formula, system, functional, remark, a_iso(⁷³Ge) [MHz], ⁷³Ge dipolar hyperfine constant T (A∥ = a_iso + 2T) [MHz]
alpha-Ge, "hydrogen interstitial adjacent to a germanium vacancy (H_i–V_Ge), at the measured lattice, charge 0, spin 1/2, about Cs symmetry, nucleus: Ge with 3 Ge at 2.46 to 2.55 Å and 1 H at 2.72 Å, 3.57 Å from the atom with the most spin, mean of 2 alike", PBEsol on HSE06 geometries, probably depends on the cell's size; sensitive to the k-mesh; the isotropic part lacks core polarization, -24.4, -1.66